Formula; Space group; Theory; Result; measured
Sr2CuO4; I4/mmm; r2SCAN; "unit cell dimension a 3.854 Å; lattice parameter c 12.30 Å; D_calc 5.505 g/cm3; ⟨d_NN⟩ 2.087 Å; minimum atomic pair distance r_min 1.922 Å"; a = 3.795, c = 12.507 Å (oxygen content 4-δ)
Mo₂W₂S₅Se₃; P3m1; r2SCAN+D3(BJ); "unit cell dimension a 3.217 Å; lattice parameter c 25.23 Å"; -